Computed values

In4Al3As4Sb3 in Imm2, orthorhombic, V_As× (site 4 of 4), 28-atom supercell; HSE06 hybrid DFT; calculated widest gap near the Fermi level 0.214 eV; calculated gap between filled and empty levels 0.000 eV
BaSr2Hf3O9 in P4/mmm, tetragonal; B3LYP; calculated widest gap near the Fermi level 5.539 eV; calculated gap between filled and empty levels 5.539 eV
BaPbOsO6 in P312, trigonal; HSE06 hybrid DFT; calculated widest gap near the Fermi level 0.925 eV; calculated gap between filled and empty levels 0.925 eV
CsGeBrI2 in P1, neutral Br interstitial, 30-atom cell; mTASK; calculated widest gap near the Fermi level 1.084 eV; calculated gap between filled and empty levels 0.000 eV
Cs2MnBr6 in Fm-3m, cubic, Nb_Mn, 1/4 substitution; HSE06 hybrid DFT; calculated widest gap near the Fermi level 0.600 eV; calculated gap between filled and empty levels 0.000 eV; net spin moment of the cell 10 μB; largest spin moment on one atom 3.847 μB
Be2SSe in P-4m2, As substituting for S, 25% As; HSE06 hybrid DFT (remark: doubtful: the moment doesn't fit the electron count, so bands are partly filled on this k-mesh); calculated widest gap near the Fermi level 1.677 eV; calculated gap between filled and empty levels 0.000 eV; net spin moment of the cell 0.750 μB; largest spin moment on one atom 0.210 μB
Sr2ZrMnO6 in Fm-3m, cubic; r2SCAN0 (remark: not the ground state); calculated widest gap near the Fermi level 4.521 eV; calculated gap between filled and empty levels 4.521 eV; largest spin moment on one atom 2.726 μB
rhombohedral Sb2Te3 in R-3m; HSE12; calculated widest gap near the Fermi level 0.542 eV; calculated gap between filled and empty levels 0.542 eV [observed: band gap = 0.3 eV (rhombohedral)]